Computed values

* Ga₄Mg₂Zn (space group I4/mmm), (101) surface plane: r2SCAN surface energy 0.8 J/m^2
* As₄Ga₂MgSi (space group I4̄2m): r2SCANh static relative permittivity 12
* BeF₆Si (space group R3̄): r2SCAN formation energy per atom -3.3 eV/atom
* O₈Ra₂Si₂Zr (space group P4bm): r2SCAN net magnetization 0.0 μB per atom